{"compound": "SiMe3(NMe2) adsorbed on amorphous Si3N4 with 4.3 F and 4.3 NH per nm²", "system": "coverage 0.86 per nm², intact", "method": "RPBE-D3//r²SCAN+rVV10", "remark": "not checked against measurements; one small patch, and a learned potential made the glass; the surface is metastable, as it has a lower form", "energy of adsorption, negative when adsorption is favorable [eV]": -0.77}
{"compound": "SiMe3(NMe2) adsorbed on AlN(10-10), with one OH on each top Al and one H on each top N", "system": "coverage 1.08 per nm², intact", "method": "rev-vdW-DF2//r²SCAN+rVV10", "remark": "not checked against measurements; the surface is metastable, as it has a lower form", "energy of adsorption, negative when adsorption is favorable [eV]": -0.66}
{"compound": "H₂O₂ adsorbed on Ir(111) precovered with 1.9 hfac per nm²", "system": "1.61 nm² cell, hfac: hexafluoroacetylacetonate", "method": "r²SCAN+rVV10//rev-vdW-DF2", "remark": "the same calculation in rev-vdW-DF2 missed its lab check on clean surfaces; an adsorbed state may be short-lived", "E_ad (negative = bound) [eV]": -1.21}
{"compound": "NH₂ adsorbate on monoclinic ZrO₂(001) bearing 7.5 bridging F per nm² from fluorination", "system": "coverage 0.93 per nm², intact", "method": "HSE06-D3//r²SCAN+rVV10", "remark": "not checked against measurements", "energy of adsorption, negative when adsorption is favorable [eV]": -1.19}
{"compound": "BF₃ on a Si₀.₅Ge₀.₅(100) slab with Si-bound OH and Ge-bound H on each dimer, on alternating sides of the row", "system": "coverage 0.82 per nm², intact", "method": "RPBE-D3//r²SCAN+rVV10", "remark": "not checked against measurements; one random arrangement of the alloy", "energy of adsorption, negative when adsorption is favorable [eV]": -0.54}
{"compound": "PF₃ on Ru/Si-terminated CsCl-type RuSi(110) precovered with 12.3 Si atoms per square nanometre", "system": "0.97 nm² cell", "method": "optB88-vdW//rev-vdW-DF2", "remark": "the same calculation in rev-vdW-DF2 missed its lab check on clean surfaces", "E_ad (negative = bound) [eV]": -0.49, "E_ads − E_ads(clean surface), positive if weaker [eV]": 1.04}
{"compound": "O₂ adsorbed at Rh(111) with 2.5 nm⁻² of pre-adsorbed Me-amd", "system": "1.57 nm² cell, Me-amd: N,N'-dimethylacetamidinate", "method": "RPBE//rev-vdW-DF2", "remark": "the same calculation in rev-vdW-DF2 missed its lab check on clean surfaces", "E_ad (negative = bound) [eV]": -1.08}
{"compound": "SiH₄ adsorbate on Si-terminated NiSi₂(111) bearing 7.8 Cl atoms nm⁻²", "system": "1.15 nm² cell", "method": "r²SCAN+rVV10//rev-vdW-DF2", "remark": "the same calculation in rev-vdW-DF2 missed its lab check on clean surfaces", "E_ad (negative = bound) [eV]": -0.15, "E_ads − E_ads(clean surface), positive if weaker [eV]": 0.06}
{"compound": "TiF₄ adsorbate on Al-terminated Al₃Ti(110) bearing 15.0 F atoms nm⁻²", "system": "1.4 nm² cell", "method": "rev-vdW-DF2", "remark": "this method missed its lab check on clean surfaces; the surface itself rearranges; an adsorbed state may be short-lived; the layer has a lower arrangement that the search missed; may include a further rebuilding of the surface", "E_ad (negative = bound) [eV]": -0.32}
{"compound": "NH₃(ads) on PF₃-precovered Ru(0001) with a PF₃ areal density of 2.9 × 10^14 cm⁻²", "system": "1.02 nm² cell", "method": "optB88-vdW//rev-vdW-DF2", "remark": "the same calculation in rev-vdW-DF2 missed its lab check on clean surfaces", "E_ad (negative = bound) [eV]": -1.38, "E_ads − E_ads(clean surface), positive if weaker [eV]": -0.21}
{"compound": "Cu(acac)2 adsorbed on Al-terminated θ-CuAl2(001) precovered with 16.4 H per nm²", "system": "1.83 nm² cell, acac: acetylacetonate", "method": "rev-vdW-DF2", "remark": "this method missed its lab check on clean surfaces; the surface itself rearranges; the layer rearranges into a higher form than its reference, and a lower one may exist; may include a further rebuilding of the surface", "E_ad (negative = bound) [eV]": -4.18}
{"compound": "CF₄ on fluorinated cubic bixbyite In₂O₃(111) with F_br at 3.4 nm⁻²", "system": "coverage 0.56 per nm², intact", "method": "r²SCAN+rVV10", "remark": "not checked against measurements", "energy of adsorption, negative when adsorption is favorable [eV]": -0.41}
{"compound": "Ta(NtBu)(NEt2)3 adsorbed on bare rutile SnO2(110)", "system": "coverage 0.58 per nm², intact", "method": "RPBE-D3//r²SCAN+rVV10", "remark": "not checked against measurements; the gap nearly closes, so it's sensitive to the cell and method; depends on the slab's thickness", "energy of adsorption, negative when adsorption is favorable [eV]": -2.49}
{"compound": "SiF₄ adsorbed on Si-terminated IrSi(011) (axes b < a < c) carrying 5.1 preadsorbed Cl per nm²", "system": "1.57 nm² cell", "method": "rev-vdW-DF2", "remark": "this method missed its lab check on clean surfaces", "E_ad (negative = bound) [eV]": -0.19, "E_ads − E_ads(clean surface), positive if weaker [eV]": 0.05}
{"compound": "Zr(NEtMe)4 adsorbed on hydroxylated wurtzite ZnO(0001), with 5.6 bridging OH per nm²", "system": "coverage 0.69 per nm², intact", "method": "RPBE-D3//r²SCAN+rVV10", "remark": "not checked against measurements; partly dissociated, with a bond stretched by over 18%; the slab has an unscreened polarization field; a bond of the surface opens", "energy of adsorption, negative when adsorption is favorable [eV]": -2.75}
{"compound": "MoF₅(ads) on CH₃-precovered Mo(110) with a CH₃ areal density of 7.1 × 10^14 cm⁻²", "system": "1.12 nm² cell", "method": "RPBE//rev-vdW-DF2", "remark": "the same calculation in rev-vdW-DF2 missed its lab check on clean surfaces; the layer rearranges into a higher form than its reference, and a lower one may exist", "E_ad (negative = bound) [eV]": -0.41}
{"compound": "AlH3(N(CH3)3) adsorbed on Al/Ir-terminated IrAl(110) precovered with 3.9 Al per nm²", "system": "1.02 nm² cell", "method": "RPBE//rev-vdW-DF2", "remark": "the same calculation in rev-vdW-DF2 missed its lab check on clean surfaces; the surface itself rearranges", "E_ad (negative = bound) [eV]": -1.17}
{"compound": "atomic I adsorbed on Si-terminated tetragonal WSi2(112) precovered with 4.8 Cl per nm²", "system": "1.24 nm² cell", "method": "r²SCAN+rVV10//rev-vdW-DF2", "remark": "the same calculation in rev-vdW-DF2 missed its lab check on clean surfaces; the surface itself rearranges; the layer rearranges into a higher form than its reference, and a lower one may exist", "E_ad (negative = bound) [eV]": -2.04, "E_ads − E_ads(clean surface), positive if weaker [eV]": 0.80}
{"compound": "atomic N adsorbed on fluorinated α-Al2O3(1-102), with 8.2 terminal F and 8.2 bridging F per nm²", "system": "coverage 0.82 per nm²", "method": "HSE06-D3//r²SCAN+rVV10", "remark": "not checked against measurements; the surface is metastable, as it has a lower form", "energy of adsorption, negative when adsorption is favorable [eV]": -0.06, "adsorption energy per half N₂ molecule consumed, free N₂ as reference [eV]": 4.84}
{"compound": "Ni(dmap)2 adsorbed on Ni/Si-terminated NiSi(111)", "system": "dmap: 1-dimethylamino-2-propoxide", "method": "r²SCAN+rVV10//rev-vdW-DF2", "remark": "the same calculation in rev-vdW-DF2 missed its lab check; some starts fell apart, so it may be short-lived", "E_ad (negative = bound) [eV]": -5.07, "formation energy relative to Ni(s), CH₄(g), H₂O(g), NH₃(g) and H₂(g) [eV]": 5.75}
{"compound": "CH3NH2 adsorbed on Al-terminated NiAl(100)", "method": "RPBE//rev-vdW-DF2", "remark": "the same calculation in rev-vdW-DF2 missed its lab check", "E_ad (negative = bound) [eV]": -0.94, "formation energy taking CH₄(g), NH₃(g) and H₂(g) as reference states [eV]": 0.23}
{"compound": "SiH3(NiPr2) adsorbed on amorphous HfO2 with 6.7 F per nm²", "system": "coverage 0.84 per nm², intact", "method": "HSE06-D3//r²SCAN+rVV10", "remark": "not checked against measurements; one small patch, and a learned potential made the glass; the surface is metastable, as it has a lower form", "energy of adsorption, negative when adsorption is favorable [eV]": -1.30}
{"compound": "RuCp2 adsorbed on fluorinated bixbyite Y2O3(111), with 9.3 F per nm²", "system": "coverage 0.52 per nm², intact", "method": "r²SCAN+rVV10", "remark": "not checked against measurements; one of several forms of this termination", "energy of adsorption, negative when adsorption is favorable [eV]": -0.64}
{"compound": "N2 adsorbed on Si(111), with one Cl on each top Si atom", "system": "coverage 0.87 per nm², intact", "method": "rev-vdW-DF2//r²SCAN+rVV10", "remark": "not checked against measurements", "energy of adsorption, negative when adsorption is favorable [eV]": -0.08}
{"compound": "SiH₂I₂ on δ-Ni₂Si(100) in the b < a < c setting, Ni-terminated, precovered with I (5.7 nm⁻²)", "system": "1.05 nm² cell", "method": "r²SCAN+rVV10//rev-vdW-DF2", "remark": "the same calculation in rev-vdW-DF2 missed its lab check on clean surfaces; an adsorbed state may be short-lived", "E_ad (negative = bound) [eV]": -1.14}
{"compound": "SiH₃(NiPr₂) on the bare GaN(101̄0) surface", "system": "coverage 1.01 per nm², intact", "method": "ωB97M-V//r²SCAN+rVV10", "remark": "not checked against measurements; at best metastable, as a reacted form is lower in r2SCAN+rVV10", "energy of adsorption, negative when adsorption is favorable [eV]": -1.50}
{"compound": "Al(CH₃CH(CH₂)CH₃)2Cl adsorbed on Al-terminated D0₂₃-ZrAl₃(110)", "method": "r²SCAN+rVV10//rev-vdW-DF2", "remark": "the same calculation in rev-vdW-DF2 missed its lab check; some starts fell apart, so it may be short-lived", "E_ad (negative = bound) [eV]": -1.77, "formation energy ΔE_f with respect to solid aluminum and gaseous CH₄, HCl and H₂ [eV]": 2.85}
{"compound": "Si2Cl6 adsorbed on Ge(100)-(2×1), with one H on each dimer atom", "system": "coverage 0.78 per nm², intact", "method": "r²SCAN+rVV10", "remark": "not checked against measurements", "energy of adsorption, negative when adsorption is favorable [eV]": -0.50}
{"compound": "SiHCl₃ adsorbate on a C54-type TiSi₂(111) slab with Si termination and 1.7 preadsorbed C₆H₆ per nm²", "system": "1.82 nm² cell", "method": "r²SCAN+rVV10//rev-vdW-DF2", "remark": "the same calculation in rev-vdW-DF2 missed its lab check on clean surfaces; an adsorbed state may be short-lived", "E_ad (negative = bound) [eV]": -0.48}
{"compound": "MoOCl₄ adsorbate on Si-terminated Mo₃Si(110) bearing 14.8 O atoms nm⁻²", "system": "1.35 nm² cell", "method": "optB88-vdW//rev-vdW-DF2", "remark": "the same calculation in rev-vdW-DF2 missed its lab check on clean surfaces; the surface itself rearranges; an adsorbed state may be short-lived; only a state on top of the layer, and a chemisorbed one may have been missed; it may split as it lands; the layer has a lower arrangement that the search missed", "E_ad (negative = bound) [eV]": -0.69}
{"compound": "CoCp2 adsorbed on chlorinated rutile TiO2(110), with 2.6 terminal Cl and 2.6 bridging Cl per nm²", "system": "coverage 0.87 per nm², intact", "method": "RPBE-D3//r²SCAN+rVV10", "remark": "not checked against measurements; a self-trapped state could be lower; the gap nearly closes, so it's sensitive to the cell and method; depends on the slab's thickness", "energy of adsorption, negative when adsorption is favorable [eV]": -2.17}
{"compound": "SiMe3(NMe2) adsorbed on GaAs(100)-(2×2), ending in As dimers with one H each", "system": "coverage 0.78 per nm², intact", "method": "HSE06-D3//r²SCAN+rVV10", "remark": "not checked against measurements; at best metastable, as a reacted form is lower in r2SCAN+rVV10", "energy of adsorption, negative when adsorption is favorable [eV]": -0.81}